Computed values

Compound; Symmetry; System; Theory; Remark; Result
sapphire (aluminum oxide); -; fluorine substitutional on oxygen (F_O), charge -1, C1 symmetry, atom: the defect's F, with 2 Al as neighbours; HSE06 at r2SCAN's lattice; -; Einstein wavenumber ν̃_E in the stiffest direction with the remaining atoms held fixed 542 cm⁻¹
4H-silicon carbide; P6_3mc, no. 186; boron–fluorine defect pair (B_C–F_i), 4H polytype, charge +1, Cs symmetry, atom: the defect's B, with 1 F and 3 Si as neighbours; DFT (r2SCAN); -; "Einstein wavenumber ν̃_E in the stiffest direction with the remaining atoms held fixed 827 cm⁻¹; second-highest vibrational wavenumber from the single-atom partial Hessian (all other atoms frozen) 782 cm⁻¹; Einstein wavenumber along the softest principal axis (all other atoms fixed) 545 cm⁻¹"
c-boron nitride; -; carbon substitutional on boron (C_B), charge -1, Cs symmetry, atom: the defect's C, with 3 N and 1 B as neighbours; HSE06 at r2SCAN's lattice; -; Einstein wavenumber ν̃_E in the stiffest direction with the remaining atoms held fixed 1049 cm⁻¹
monoclinic ZrO2; P21/c; S on O's site, charge 0, at a 3-fold site of O, C1 symmetry, atom: the defect's S, with 4 Zr and 7 O as neighbours; PBEsol at r2SCAN's lattice; -; Einstein wavenumber ν̃_E in the stiffest direction with the remaining atoms held fixed 470 cm⁻¹
β-Ga2O3; C2/m; P on O's site, charge -1, at a 3-fold site of O, Cs symmetry, atom: the defect's P, with 5 Ga as neighbours; RPBE at r2SCAN's lattice; -; Einstein wavenumber ν̃_E in the stiffest direction with the remaining atoms held fixed 467 cm⁻¹
diamond-cubic Ge; Fd-3m; interstitial F next to interstitial O, at the measured lattice, charge -1, Cs symmetry, atom: the defect's F, with 4 Ge and 1 O as neighbours; DFT (r2SCAN); the cell may be too small; "Einstein wavenumber ν̃_E in the stiffest direction with the remaining atoms held fixed 227 cm⁻¹; second-highest vibrational wavenumber from the single-atom partial Hessian (all other atoms frozen) 211 cm⁻¹; Einstein wavenumber along the softest principal axis (all other atoms fixed) 176 cm⁻¹"
AlN (aluminum nitride); -; silicon–titanium defect pair (Si_Al–Ti_Al), charge -1, C1 symmetry, atom: the defect's Si, with 4 N as neighbours; DFT (r2SCAN); -; "Einstein wavenumber ν̃_E in the stiffest direction with the remaining atoms held fixed 630 cm⁻¹; second-highest vibrational wavenumber from the single-atom partial Hessian (all other atoms frozen) 534 cm⁻¹; Einstein wavenumber along the softest principal axis (all other atoms fixed) 523 cm⁻¹"
ordered Hf0.5Zr0.5O2; Pc, no. 7; aluminum substitutional on hafnium (Al_Hf), polar orthorhombic phase, Hf and Zr in alternate (001) planes, charge -1, C1 symmetry, atom: the defect's Al, with 6 O as neighbours; DFT (r2SCAN); -; "Einstein wavenumber ν̃_E in the stiffest direction with the remaining atoms held fixed 375 cm⁻¹; second-highest vibrational wavenumber from the single-atom partial Hessian (all other atoms frozen) 333 cm⁻¹; Einstein wavenumber along the softest principal axis (all other atoms fixed) 328 cm⁻¹; highest single-atom vibrational wavenumber in a 96-site cell with one k-point and all other atoms frozen 374 cm⁻¹"